Task: estimate the RPA@PBEsol result for ScMnS2 [#123] (remark: doubtful: it includes the strain energy of another functional's geometry).
Answer: formation energy referenced to the Fm-3m phases of ScS and MnS -20.86 meV per atom